Crystal	Space group	System	Method	Remark	Result	measured
FeIr2Rh	I-4m2	at 4 GPa	vdW-DF2	-	net moment 0.86 μB/atom	-
Cd₂Hg₂SeTe₃	#160	-	HSE06	-	calculated smallest direct gap 0.217 eV	-
PtCu₂Al	#10	-	GGA-PBEsol	-	lowest optical phonon at the zone centre (negative if imaginary) 71.74 cm⁻¹; electron-phonon coupling constant λ 0.297; electrons' mean free path at 300 K 14.35 nm	-
Zr₆NiIn₂	#189	-	r²SCAN	-	lowest optical phonon at the zone centre (negative if imaginary) 74.30 cm⁻¹	-
RuPdNi₂Si₈	#123	-	PET-OMat-S (machine-learned potential)	without LO-TO splitting	top optical phonon 398 cm-1	-
Ga₂B₂As₃Sb	#160	-	GGA-PBEsol	-	shear modulus (Hill average) 58.51 GPa; Young's modulus (Hill average) 143.4 GPa; elastic constant C11 166.6 GPa; elastic constant C12 45.78 GPa; elastic constant C13 38.65 GPa; elastic constant C33 206.2 GPa	-
TaMoS₃Te	#156	+2% (0001) biaxial strain, out-of-plane dimension fixed	LDA	-	density of states within about 0.2 eV of the Fermi level 0.623 states/eV per atom; largest spin moment on one atom 0.000 μB	-
KAgC₂	#123	-0.75% (110) biaxial strain	GGA-PBEsol	-	energy relative to the unstrained cell 1.513 meV/atom; mean in-plane stress, positive in tension -1.405 GPa	-
Nb3Au	Pm-3n	+3% biaxial strain in the (111) plane	HISS	-	density of states within about 0.2 eV of the Fermi level 1.069 states/eV per atom; energy relative to the unstrained cell 22.74 meV/atom; mean in-plane stress, positive in tension 7.064 GPa	-
Zn₂SiO₄	#121	-	GAM	-	mean electronic relative permittivity 3.029; long-wavelength refractive index (mean over directions) 1.740; birefringence (extraordinary less ordinary index) -0.007	Zn2SiO4 (willemite, R-3): refractive index = 1.691 (at 589 nm); Zn2SiO4 (β): size of the birefringence = 0.009 (at 589 nm)
NaBeAs	#129	-	GGA-PBEsol	-	hole mass (harmonic mean over directions) 0.267 m_e; shear modulus (Hill average) 32.41 GPa; Young's modulus (Hill average) 79.41 GPa; energy relative to the P63/mmc structure -7.67 meV/atom; Poisson's ratio (Hill average) 0.225	-
Sc₂Nb₂O₇	#12	-	LAK	-	density of states within about 0.4 eV of the Fermi level 0.229 states/eV per atom	-
InHAt₂	#194	-	HSE06+D3(BJ)	-	calculated band gap 0.00 eV	-
TaNb	#227	-	PET-OMAD-S (machine-learned potential)	-	shear modulus (Hill average) 21.73 GPa; Young's modulus (Hill average) 62.37 GPa; elastic constant C11 194.7 GPa; elastic constant C12 143.9 GPa; elastic constant C44 19.58 GPa; Poisson's ratio (Hill average) 0.435	-
YAgNiB₂C	#119	-	SevenNet-l3i5 (machine-learned potential)	-	lowest optical phonon at the zone centre (negative if imaginary) -61.60 cm⁻¹	-
Mg2SiGeBi4	I-4	-	AM05	-	elastic constant C44 18.36 GPa; Poisson's ratio (Hill average) 0.334; longitudinal speed of sound in a polycrystal 2.985 km/s; transverse speed of sound in a polycrystal 1.489 km/s; elastic Debye temperature 153.6 K	-